DFT (r2SCAN) predicts that HfTi3O8 [P-1] has a r2SCAN phonon thermal conductivity in the a direction at 300 K from Boltzmann transport theory of 4.10 W/mK, a lattice thermal conductivity along the b axis at 300 K (BTE, r2SCAN) of 3.74 W/mK, a c-axis phonon thermal conductivity κ$_{ph}$ at T = 300 K (Boltzmann transport equation, r²SCAN meta-GGA) of 3.91 W/mK, a Λ at κ$_{cum}$/κ$_{L}$ = 0.5 (r2SCAN phonon BTE, 300 K) of 14.5 nm, a lattice contribution to the thermal conductivity at 300 K (directional average, single isotope per element, r2SCAN + BTE) of 3.92 W/mK and a τ$_{4ph}$⁻¹/τ$_{tot}$⁻¹ for heat-carrying modes (r2SCAN-BTE, T = 300 K) of 8.3 %.
DFT (r2SCAN) predicts that Nb4ReN2 [I4/mmm] has a volume of 13.4 Å^3/atom.
DFT-PBEsol predicts that Hg$_{2}$Mo$_{2}$O$_{7}$ [P-1] has a magnetic moment per atom of 0.00 μ_B/atom.
r²SCAN+rVV10 predicts that CdZnSeS [P3m1] has an enthalpy of formation of -0.79 eV/atom.